Calculated properties

r2SCAN predicts that N in place of O at the (110) twin boundary in m-HfO2 (substituting on the most open O site, charge -1, one solute atom per 1.15 nm²) (remark: not checked against measurements; no finite-size charge correction) has a segregation energy from a substitutional site in bulk HfO2 (negative if bound) of 0.01 eV.